DFT results

formula & symmetry & case & method & remark & result & observed \\
\hline
layered LiRhO2 & R-3m, no. 166 & - & MS2 & - & mean atomic volume 10 Å³ per atom & - \\
rutile SnO2 & - & +1.5% biaxial strain in the (001) plane & DFT (PBEsol) & without LO-TO splitting & maximum zone-center phonon frequency (no LO-TO splitting) 708 cm^-1 & unstrained SnO2 (rutile, P42/mnm): highest zone-centre phonon 776 cm⁻¹ (B2g Raman) \\